Calculated properties

| crystal | symmetry | system | functional | remark | result |
|---|---|---|---|---|---|
| W2Ag2CuAl3 intermetallic | P4mm, tetragonal | neutral antisite copper on the tungsten sublattice (CuW) (next to 4 Ag and 8 Al), 32-atom simulation cell, with respect to the elemental phases | DFT-PBEsol | - | defect formation enthalpy ΔHf -0.9 eV |
| Ti3Sn | Pm-3m | Sc substituting for Ti, 1 in 24 | DFT (LDA) | - | density of states within about 0.4 eV of the Fermi energy 1.515 states/eV per atom |
| CdMgHg2S3Se | Pm, monoclinic | - | hybrid DFT (HSE06) | doubtful: it includes the strain energy of another functional's geometry | mixing enthalpy with respect to Amm2 CdHg3S3Se and Amm2 CdMg3S3Se 4.965 meV atom⁻¹ |
| Ag3Cu4 intermetallic | I4/mmm, tetragonal | - | DFT-PBEsol | - | density of states within about 0.2 eV of the Fermi energy 0.297 states/eV per atom |
| zirconium vanadium boride ZrV2B2 | I4/mmm, tetragonal | (100) slab, 6.8 Å thick | mBEEF | - | calculated energy band gap 0.0 eV |
| barium tin sulfide Ba5SnS6 | C2/m, monoclinic | neutral argon interstitial defect (Ar_i), 36-atom simulation cell, with respect to the elemental phases | SCAN+rVV10 | doubtful: it includes the strain energy of another functional's geometry | defect formation enthalpy ΔHf 2.2 eV |
| CuGaSTe | Cc, monoclinic | - | BEEF-vdW | - | orientationally averaged effective hole mass (harmonic average) 0.248 m0 |
| Nb3V3Pt2 intermetallic | R32, rhombohedral | (10-10) slab, 4.0 Å thick | hybrid DFT (HSE06) | - | density of states within about 0.2 eV of the Fermi energy 0.564 states/eV per atom |